First-principles data

Formula, Space group, System, Theory, Volume [Å³ per atom]
W3MoS8, #187, under uniaxial strain of +1% in the [1-100] direction, r²SCAN+rVV10, 18.2
Cd8Se3Te5, #6, "Pm ordering, 33% unlike pairs", MACE-MPA-0 (machine-learned potential), 34.3